[harmonic transition-state theory on rev-vdW-DF2] CCHCHC(C)C* → CCHCHCC* + C* on Ru(0001) (remark: this method missed its lab check on barriers): log10 of the forward rate constant in s⁻¹ (200 °C) = 3.9, log10 of the forward rate constant in s⁻¹ (300 °C) = 5.6, log10 of the forward rate constant in s⁻¹ (400 °C) = 6.8, log10 of the backward rate constant in s⁻¹ (300 °C, per site at unit coverages) = 3.0
[r2SCAN+rVV10] bare (0001) β-Si₃N₄, C atom (in C4H11NSi; bonded to 3 H and N; C-N 1.51 Å) of reacted SiMe3(NMe2) (split into C4H11NSi (on N and Si), H (on N) and CH3 (on Si)), adsorption density 0.67 nm⁻² (remark: the surface is metastable, as it has a lower form; other products may be lower): shortest bond length C-H = 1.08 Å, longest bond length C-H = 1.09 Å, height above the adsorbate-free surface's top heavy atom = 1.8 Å
[transition-state theory on r2SCAN+rVV10] α-cristobalite SiO2(101) with 4.9 single silanols per nm², etch step (*O)3SnF + HCl(g) → (*O)2SnClF···*OH (HCl adding across the Sn-O back bond; Sn in place of the reacting Si atom), 1.63 nm² cell (remark: this method missed its lab check on barriers): log10 of the rate of crossing the barrier in s⁻¹ (from the gas at 1 Torr, per free site, 600 °C) = 4.1, log10 of the rate constant of crossing the barrier in s⁻¹ (from the adsorbed state, 25 °C) = 9.2, log10 of the rate constant of crossing the barrier in s⁻¹ (from the adsorbed state, 250 °C) = 10.4, log10 of the rate constant of crossing the barrier in s⁻¹ (from the adsorbed state, 600 °C) = 11.1
[rev-vdW-DF2//r2SCAN+rVV10] bare buckled-dimer Ge(100), p(2×2) cell, following hydrogen adsorption to 9.4 × 10¹⁴ cm⁻², reaction 1/2 H2(g) → H(surface), 1.28 nm^2 surface supercell (remark: r2SCAN+rVV10 missed its lab check on metals; a rebuilt layer, which a real surface needn't reach): mean reaction energy (from zero up to this coverage) = -0.28 eV, mean reaction energy (from 7.8 per nm² up to this coverage) = 0.04 eV
[PBEsol + transition-state theory with r2SCAN vibrations] Zr3Al (Pm-3m), 0.2 at.% excess Zr (remark: the same calculation in r2SCAN missed its lab check on diffusion in compounds; leaves out a mechanism that could be faster; a lower path may exist): Arrhenius activation energy at 300 °C of the net-transport (not tracer) diffusivity of Zr = 3.41 eV, log10 of the net-transport (not tracer) diffusivity of Zr in cm²/s at 100 °C = -45.7, log10 of the net-transport (not tracer) diffusivity of Zr in cm²/s at 300 °C = -29.7, log10 of the net-transport (not tracer) diffusivity of Zr in cm²/s at 400 °C = -25.2
[transition-state theory on rev-vdW-DF2//r2SCAN+rVV10] clean molybdenum (110) surface, H2 adsorbed on a full inhibitor layer of chlorotrimethylsilane (bound by SiMe3Cl → SiC3H9* + Cl*; 2.0 per nm²), A = 1.54 nm², P = 10 Pa (remark: r2SCAN+rVV10 missed its lab check on layers' densities and losses): log10 of the equilibrium fractional coverage by the intact molecule, ignoring reactions (250 °C) = -8.1
[HISS] substitutional nitrogen impurity (N_O) in an amorphous oxide of In and Ga in the atomic ratio 2:1, O site originally coordinated by two Ga at 1.86 and 1.94 Å and one In at 2.26 Å (remark: a learned potential made the glass; not checked against measurements, and a related check on crystals missed; one site in one model): transition level below conduction band (+1/-1) = 0.90 eV, transition level above valence band (+1/-1) = 2.40 eV
[optB88-vdW//rev-vdW-DF2] the reaction Ir(PF3)3* → Ir(PF3)2* + PF3* on Al/Ir-terminated IrAl(110) (remark: the same calculation in rev-vdW-DF2 missed its lab check; a lower path, on which other bonds change too, may exist): activation barrier from the adsorbed reactant = 0.65 eV
[optB88-vdW//PBE0-D3(BJ)] gas-phase reaction Al(CH3CH(CH2)CH3)2(acac) → Al(CH3C(O)CHC(CH2)O)(CH3CH(CH2)CH3) + CH3CH(CH3)CH3, acac: acetylacetonate (remark: not checked against measurements): reaction enthalpy at 298 K = 91.6 kJ/mol
[transition-state theory on HSE06-D3(BJ)//r2SCAN+rVV10 with a ωB97M-V cluster correction] otherwise H-passivated Si(001)-2×1 surface, reaction NH3(g) → NH2* + H* (dissociative adsorption) at the two atoms of one dimer (bare Si and bare Si), periodic surface cell, 2.36 nm² (remark: r2SCAN+rVV10 missed its lab check on barriers): log10 of the rate of crossing the barrier in s⁻¹ (from the gas at 1 Torr, per free site, 800 °C) = 4.6, log10 of the rate of crossing the barrier in s⁻¹ (from the gas at 1 Torr, per free site, 1000 °C) = 4.3, log10 of the rate constant of crossing the barrier in s⁻¹ (from the adsorbed state, 400 °C) = 6.3, log10 of the rate constant of crossing the barrier in s⁻¹ (from the adsorbed state, 600 °C) = 7.8, log10 of the rate constant of crossing the barrier in s⁻¹ (from the adsorbed state, 800 °C) = 8.8, log10 of the rate constant of crossing the barrier in s⁻¹ (from the adsorbed state, 1000 °C) = 9.4
[PBE0-D3(BJ)//ωB97X-D3(BJ)] fragmentation of an isolated CoI(CO) molecule into CoI⁻ and CO upon electron attachment (remark: not checked against measurements; a ground state's spin is unsure): thermochemical threshold energy at 0 K = 0.35 eV
[LC-ωPBE-D3(BJ)/SMD//B3LYP-D4] cleavage of the Si–H bond in the SiGe cluster model Si(GeH₃)(SiH₃)(OH)–H by HF in aqueous solution, microsolvated by 3 extra waters, 1 mol/L etchant, associative route (remark: this method missed its lab check; the change with temperature is unreliable): log10 of the Eyring rate per bond in s⁻¹ (80 °C, 1 mol/L of etchant) = 1.0
[HSE06 on r2SCAN+rVV10 geometries] P21/c monoclinic phase of ZrO₂ with La dopants at 6.25% of cation sites and charge-neutralizing O vacancies at 1.56% of sites, Zr₃₀La₂O₆₃ SQS supercell, one configuration, matched to the polar phase's (001) plane at -1% biaxial strain, own lowest-energy orientation (remark: not checked against measurements): computed band gap (counting any defect levels) = 5.05 eV
[r2SCAN with semicore states] underdense amorphous InGaZnO₄ of density 4.75 g/cm³, In atom (bonded to 5 O at 2.06 to 2.25 Å), defect-free quenched configuration #3 (remark: such values missed their lab check, which had only other elements; a learned potential made the glass): quadrupole coupling C_Q of ¹¹⁵In = 343 MHz
[PBEsol (partly with r2SCAN force constants) + T-matrix and Boltzmann transport] corundum (aluminum(III) oxide), palladium substituting for aluminum, charge state +1, free-carrier scattering neglected, directionally averaged (remark: the same calculation in r2SCAN missed its lab check on dopants that give free carriers; the defect's scattering is probably a little low): lattice thermal conductivity at 300 K (1e17 defects/cm³) = 36.5 W/(m K), lattice thermal conductivity at 300 K (1e18 defects/cm³) = 36.3 W/(m K), lattice thermal conductivity at 300 K (1e19 defects/cm³) = 35.3 W/(m K), lattice thermal conductivity at 300 K (1e20 defects/cm³) = 29.0 W/(m K), lattice thermal conductivity at 300 K (1e21 defects/cm³) = 15.3 W/(m K)
[HSE06-D3(BJ)//r2SCAN+rVV10] clean (11-20) face of GaN, reaction Sc (adatom) + Ga (top layer) → Sc (top layer) + Ga (adatom) (incorporation of an adatom), periodic surface cell, 1.14 nm² (remark: not checked against measurements; includes a rearrangement of the surface): incorporation energy (negative if favourable) = -2.14 eV
[LDA] a 3-layer stack of MoS2 in AbA BcB CbC stacking, sites lettered from the bottom, anions in capitals (remark: not checked against measurements): spacing between the facing atomic planes of layers 1 and 2 (from the bottom) = 2.893 Å, spacing between the facing atomic planes of layers 2 and 3 (from the bottom) = 2.927 Å
[r2SCAN-D4//ωB97X-D3(BJ)] gaseous CH2Cl, name: chloromethyl radical: adiabatic ionization energy = 8.94 eV
[HSE06 on r2SCAN geometries] a-In–Ga–Zn–O with cation ratio In:Ga:Zn = 1:3:2, O atom (bonded to 1 Ga and 2 Zn; 2.78 Å from the defect) at an O vacancy holding one H (charge +1; as H on metal; the missing O was bonded to 3 Ga; nearest metals Ga at 1.7 Å, Ga at 2.0 Å, Ga at 2.2 Å, Ga at 3.5 Å and Ga at 3.5 Å) (remark: such values missed their lab check; a learned potential made the glass): quadrupole coupling C_Q of ¹⁷O = 6.01 MHz
[r2SCAN+rVV10] one Cu atom on free-standing monolayer h-BN with a single B vacancy, at 6% biaxial tension (remark: this method missed its lab check): binding energy (at its deepest site, against the free atom, positive if bound) = 6.90 eV, energy relative to the free atom (at the transition state for passing through) = -6.68 eV, energy relative to bulk Cu (at its deepest site) = -2.76 eV, energy relative to bulk Cu (at the transition state for passing through) = -2.55 eV, energy relative to an adatom on the pristine sheet (at its deepest site) = -6.18 eV, energy relative to an adatom on the pristine sheet (at the transition state for passing through) = -5.96 eV
[HSE06 on r2SCAN geometries] amorphous indium zinc oxide with an atomic In:Zn ratio of 1:3, O atom (bonded to 4 Zn; 3.42 Å from the defect) at interstitial H (charge -1; as H on metal; nearest metals Zn at 1.6 Å, Zn at 1.9 Å, In at 2.7 Å, Zn at 2.9 Å and Zn at 2.9 Å) (remark: such values missed their lab check; a learned potential made the glass; usually not the lowest form at this charge; includes a lasting rearrangement of the glass): quadrupole coupling C_Q of ¹⁷O = 1.55 MHz
[HSE] ferroelectric LiTaO3 (R3c), interstitial N (remark: a lower state may be missing; a further charge may be stable; this method missed its lab check): highest stable charge = 3 e, lowest stable charge = -3 e
[scalar-relativistic r2SCAN] isolated Cd⁰–Re⁰ atom pair, lowest electronic state found, head-on collision, vs. center-of-mass energy (remark: not checked against measurements): distance of closest approach (at 300 eV) = 0.975 Å, distance of closest approach (at 1000 eV) = 0.737 Å, distance of closest approach (at 3000 eV) = 0.543 Å
[ωB97X-D3(BJ)] gaseous La(NH2)2⁻, singlet, anion of: diamidolanthanum: Hirshfeld charge on the La atom = -0.24 e, Hirshfeld charge on each amido ligand = -0.38 e